compound  symmetry  experiment  method  result
CaZrAs  P4/nmm  -  DFT-r2SCAN  unscreened Drude plasma energy 2.91 eV; lowest principal unscreened plasma frequency 0.59 eV; energy of the lowest plasmon mode 15.95 eV; threshold photon energy ħω_ib for interband absorption 0.57 eV; total solar absorptance of an opaque surface 59 %; luminous transmittance T_lum for a 10 nm thin film 46 %
germanium monosulfide  I4/m  GeS (Pnma): cohesive energy = 715 kJ/mol (heats of formation); GeS (amorphous): density = 3.31 g/cm³  r²SCAN+rVV10  hull distance 120 meV per atom; cohesive energy E_c 3.75 eV atom⁻¹; calculated density 3.53 g cm⁻³
cesium aluminum chloride  Pnma  -  r²SCAN+rVV10  m_e* along a 0.43 mₑ; electron effective mass along [010] 0.44 mₑ; electron effective mass m_e* along the c direction 0.44 mₑ
La₂FePtN  P4/mmm  -  DFT-r2SCAN  calculated electronic band gap E_g with SOC included 0.00 eV
IrPt₂Zn₄  Cmmm  -  DFT-r2SCAN  resistivity–mean free path product along the worst axis 28.4 ×10⁻¹⁶ Ω m²
Y₂RhIrSi₂  Pmc2₁  -  DFT-r2SCAN  Y 4d orbital occupancy per atom 2.1; centre of gravity of the occupied Y 4d states with respect to the Fermi energy -2.70 eV; Rh 4d orbital occupancy per atom 8.4; centre of gravity of the occupied Rh 4d states with respect to the Fermi energy -2.91 eV; Ir 5d orbital occupancy per atom 8.0; centre of gravity of the occupied Ir 5d states with respect to the Fermi energy -3.24 eV
LaPd₂Au₃  P6/mmm  -  DFT-r2SCAN  imaginary part of the dielectric constant due to interband transitions at 0.5 eV 85; imaginary part of the dielectric constant due to interband transitions at 0.75 eV 89; imaginary part of the dielectric constant due to interband transitions at 1 eV 55; imaginary part of the dielectric constant due to interband transitions at 1.25 eV 31; imaginary part of the dielectric constant due to interband transitions at 1.5 eV 21; imaginary part of the dielectric constant due to interband transitions at 2 eV 18
CoNi2Pt6  Fmmm  -  DFT-r2SCAN  Co-site μ_spin magnitude (incl. SOC) 2.26 μB; Ni-site μ_spin magnitude (incl. SOC) 1.02 μB; Pt-site μ_spin magnitude (incl. SOC) 0.31 μB; net spin magnetisation including spin-orbit coupling 5.87 μB per formula unit
C₄HF₃N₂O  P2₁/c  -  r²SCAN+rVV10  hull distance 325 meV per atom; cohesive energy E_c 5.03 eV atom⁻¹; calculated density 2.10 g cm⁻³
ZrNbW  Imma  -  DFT-r2SCAN  EFG tensor eigenvalue V_zz for Zr 1.21 ×10²¹ V/m²; quadrupole asymmetry parameter for zirconium 0.60; magnitude of the Zr quadrupole coupling constant 5.13 MHz; highest nuclear quadrupole resonance frequency of zirconium 1.45 MHz; EFG tensor eigenvalue V_zz for Nb 3.85 ×10²¹ V/m²; quadrupole asymmetry parameter for niobium 0.63
CaSn₂O₃  Pnma  -  r²SCAN+rVV10  EFG tensor eigenvalue V_zz for Ca 2.80 ×10²¹ V/m²; quadrupole asymmetry parameter for calcium 0.22; magnitude of the Ca quadrupole coupling constant 2.76 MHz; highest nuclear quadrupole resonance frequency of calcium 0.588 MHz; EFG tensor eigenvalue V_zz for Sn -27.0 ×10²¹ V/m²; quadrupole asymmetry parameter for tin 0.31
manganese(II) perrhenate  C2/m  -  r²SCAN+U+rVV10  average atomic basin volume of manganese from Bader analysis 9.7 Å³; average atomic basin volume of rhenium from Bader analysis 11.2 Å³; average atomic basin volume of oxygen from Bader analysis 15.9 Å³
MgSb₂H₄F₁₆  P-1  -  r²SCAN+rVV10  VB1–VB2 splitting 0.00 eV
Cs₄PbU₃S₁₂  Im-3m  -  r²SCAN+rVV10  mean atoms-in-molecules (AIM) charge on Cs 0.82 e; mean atoms-in-molecules (AIM) charge on Pb 1.15 e; mean atoms-in-molecules (AIM) charge on U 2.16 e; mean atoms-in-molecules (AIM) charge on S -0.91 e
SnP₄O₁₁  P2₁/c  -  DFT-r2SCAN  average atomic basin volume of tin from Bader analysis 21.7 Å³; average atomic basin volume of phosphorus from Bader analysis 3.0 Å³; average atomic basin volume of oxygen from Bader analysis 17.4 Å³
C4H2N5NaO  P21/c  -  r²SCAN+rVV10  elastic constant C46 1.5 GPa
YSc₆S₈  Fm-3m  -  DFT-r2SCAN  imaginary part of the dielectric constant due to interband transitions at 0.5 eV 10; imaginary part of the dielectric constant due to interband transitions at 0.75 eV 7.3; imaginary part of the dielectric constant due to interband transitions at 1 eV 2.8; imaginary part of the dielectric constant due to interband transitions at 1.25 eV 2.2; imaginary part of the dielectric constant due to interband transitions at 1.5 eV 1.8; imaginary part of the dielectric constant due to interband transitions at 2 eV 1.0
GaAlCl4  Pnna  -  r²SCAN+rVV10  elastic constant C44 3.6 GPa; elastic constant C55 5.8 GPa; elastic constant C66 10.5 GPa
IrPdSb  P21/m  -  DFT-r2SCAN  elastic constant C11 225 GPa; elastic constant C12 123 GPa; elastic constant C13 130 GPa; elastic constant C22 218 GPa; elastic constant C23 115 GPa; elastic constant C33 243 GPa
YRuRhGa₂  I-4m2  -  DFT-r2SCAN  real part of the dielectric function at 633 nm -1.8; ε_2 at 633 nm 19
MnTiSe3  P21/m  -  r²SCAN+rVV10  effective mass of electrons 1.30 mₑ
TlPaI₆  C2/m  -  r²SCAN+rVV10 shifted to the HSE06 gap  static index of refraction (electronic only) 2.19; ε_inf 4.81; n(589 nm) 2.39; optical anisotropy Δn in the long-wavelength limit 0.084; birefringence (λ = 589 nm) 0.126; absorption threshold for vertical transitions at α = 1 μm⁻¹ 2.69 eV
Ta₃Zn₄  I4/mmm  -  DFT-r2SCAN  DOS(E_F) (with SOC) 0.40 per eV per atom; cohesive energy with SOC 4.10 eV atom⁻¹
ScAu₆Zn₆  Immm  -  DFT-r2SCAN  DOS(E_F) (with SOC) 0.33 per eV per atom
CaY₂PdO₆  P2₁/c  -  DFT-r2SCAN  hole effective mass at 7° from the normal to the bc plane 1.6 mₑ; hole effective mass along b 2.2 mₑ; hole effective mass at 7° from the c axis 2.5 mₑ
Nb2Pd9Pt  P4/mmm  -  DFT-r2SCAN  resistivity–mean free path product along the worst axis 70.7 ×10⁻¹⁶ Ω m²
RbH3Cl4  R-3c  -  r²SCAN shifted to the HSE06 gap  absorption threshold for vertical transitions at α = 1 μm⁻¹ 7.10 eV; calculated onset energy in excess of the band gap E_g 0.09 eV; absorption threshold for vertical transitions at α = 10 μm⁻¹ 7.73 eV; α_direct at λ = 589 nm 0.00 per μm; ideal solar cell efficiency for a 0.5 μm thick absorber with direct absorption only 0.0 %
FeNi₅Rh₄  C2/m  -  DFT-r2SCAN  Fe 3d orbital occupancy per atom 6.5; centre of gravity of the occupied Fe 3d states with respect to the Fermi energy -3.44 eV; Ni 3d orbital occupancy per atom 8.7; centre of gravity of the occupied Ni 3d states with respect to the Fermi energy -2.20 eV; Rh 4d orbital occupancy per atom 8.3; centre of gravity of the occupied Rh 4d states with respect to the Fermi energy -2.95 eV
Ni₅Ga₃Si₂  Cmcm  -  DFT-r2SCAN  ΔH_f -0.44 eV atom⁻¹
Ba₂Pt₃AuSi₄  P-4m2  -  DFT-r2SCAN  imaginary part of the dielectric constant due to interband transitions at 0.5 eV 62; imaginary part of the dielectric constant due to interband transitions at 0.75 eV 43; imaginary part of the dielectric constant due to interband transitions at 1 eV 36; imaginary part of the dielectric constant due to interband transitions at 1.25 eV 21; imaginary part of the dielectric constant due to interband transitions at 1.5 eV 20; imaginary part of the dielectric constant due to interband transitions at 2 eV 13
InGa₁₄Sn  Amm2  -  DFT-r2SCAN  In 5s orbital occupancy per atom 1.1; centre of gravity of the occupied In 5s states with respect to the Fermi energy -4.90 eV; In 5p orbital occupancy per atom 1.6; centre of gravity of the occupied In 5p states with respect to the Fermi energy -3.85 eV; Ga 4s orbital occupancy per atom 1.1; centre of gravity of the occupied Ga 4s states with respect to the Fermi energy -5.86 eV
Ca₂NiZn₄Ga₃  P-4m2  -  DFT-r2SCAN  nearest-neighbour Ni–Zn distance 2.45 Å; nearest-neighbour Zn–Ga distance 2.45 Å; nearest-neighbour Ca–Ga distance 3.19 Å